Simulation summary

cubic purple gold (space group Fm-3m), 0.2 at% Au above stoichiometry by r²SCAN + transition-state theory with r²SCAN vibrations (remark: this method missed its lab check on diffusion in compounds; a lower path may exist) → Ea of the net-transport (non-tracer) diffusivity of Au at 300 °C 1.95 eV, lg D of Au at 100 °C, mass-transport diffusivity rather than tracer diffusivity, D in cm² s⁻¹ -29.6, lg D of Au at 300 °C, mass-transport diffusivity rather than tracer diffusivity, D in cm² s⁻¹ -20.5, lg D of Au at 400 °C, mass-transport diffusivity rather than tracer diffusivity, D in cm² s⁻¹ -17.9, frequency factor D0 for net Au transport (not the tracer value) 0.0004 cm²/s, activation volume for net-transport (non-tracer) diffusion of Au -0.05 atomic volumes